First-principles data

| crystal | symmetry | system | functional | strain energy [meV/atom] | stress along the uniaxial loading direction (positive for tension) [GPa] |
|---|---|---|---|---|---|
| Ta-W-Cu compound TaW3Cu2 | Cmmm | under uniaxial strain of -3% in the [010] direction | PET-MAD-S 1.6 (machine-learned potential) | 10.72 | -7.490 |